Simulation summary

compound & system & theory & remark & energy of the solute at its most stable segregation site minus that on a substitutional site in bulk NiAl [eV] \\
\hline
Cl in place of Al at the Σ = 7 (321) symmetric tilt grain boundary (tilt axis [$\bar{1}$11]) in CsCl-type NiAl & solute coverage of one atom per 0.92 nm² & RPBE & not checked against measurements; the solute relaxes over 1 Å off that site & -1.42 \\